Simulation summary

According to r2SCAN, Sc₂InN₃ (P-3m1, No. 164) has a V/N of 12 Å^3/atom.